Q: What does r²SCAN+rVV10 with HSE06 band edges give for Pnma Co2Si(100) on R-3m YOF(01-12) (remark: this method failed a lab check: a barrier's change between two metals on one substrate)?
A: The barrier height Φ_Bn is 2.63 eV and the barrier height Φ_Bp is 4.03 eV.

Task: estimate the r²SCAN+rVV10 with HSE06 band edges result for orthorhombic CaSnO3(100) with a cubic VRh3(110) overlayer (remark: this method failed a lab check: a barrier's change between two metals on one substrate).
Answer: barrier height Φ_Bn 1.07 eV and barrier height Φ_Bp 3.13 eV

Q: What does r²SCAN+rVV10 with HSE06 band edges give for rhombohedral LaAlO3(10-14) with a hexagonal Mg(0001) overlayer, lattice match 3 (remark: this method failed a lab check: a barrier's change between two metals on one substrate)?
A: The barrier height Φ_Bn is 0.914 eV and the barrier height Φ_Bp is 4.33 eV.

Task: estimate the r²SCAN+rVV10 with HSE06 band edges result for hexagonal MoS2(0001) with a hexagonal CrSb(10-10) overlayer (remark: this method failed a lab check: a barrier's change between two metals on one substrate).
Answer: barrier height Φ_Bn 0.750 eV and barrier height Φ_Bp 0.696 eV